- ZrV4Hf [F-43m]: r2SCAN lowest zone-centre optic mode frequency (negative when imaginary) -86.95 1/cm
- CdMgO₃Zn [P3̄m1, trigonal]: r2SCAN formation energy -1.88 eV/atom
- CdMg₂S₆Zn₃ [P3m1, trigonal]: r2SCAN formation energy -1.01 eV/atom
- Pt₂S₂Se₄Zr [P3m1, trigonal]: HSE06+D3(BJ) cell volume per atom 20.0 A^3/atom
- GeLi₂MoN₄ [I4̄, tetragonal], biaxially strained by +2% in the (001) plane, cell otherwise fixed: TASK calculated band gap 2.31 eV
- SSc₂ [P4/nmm, tetragonal], +1.5% (100) biaxial strain: vdW-DF2 lowest zone-centre optic mode frequency (negative when imaginary) 96.44 1/cm
- CsGaSe₂ [C2/c, monoclinic]: r2SCAN+D3(BJ) (remark: doubtful: it includes the strain energy of another functional's geometry) formation energy -1.16 eV/atom
- AgAuLaPd [R3m, rhombohedral]: HSE03 average DOS within approximately ±0.2 eV of the Fermi level 0.360 states/eV per atom, mean carrier speed at the Fermi energy 6.015 10⁵ m/s